BaAlAgGe2 (No. 119); PET-OMAD-S (machine-learned potential); heat of formation -0.4 eV/atom